Calculated properties

r2SCAN run on Zr-Ni compound Zr2Ni (I4/mmm, no. 139), (110) slab, spin polarisation off finished: E_surf = 1.72 J/m2
r2SCAN run on Mg-Pd-Pt-Hg compound Mg5Pd4Pt2Hg (P4mm, no. 99), (106) slab finished: E_surf = 1.20 J/m2
r2SCAN run on lithium lanthanum antimonide Li3LaSb2 (P-3m1, no. 164), (0001) slab, alt. termination (remark: may be polar) finished: E_surf = 0.67 J/m2
r2SCAN run on calcium copper silicide CaCuSi (P63/mmc, no. 194), (0001) slab finished: E_surf = 1.20 J/m2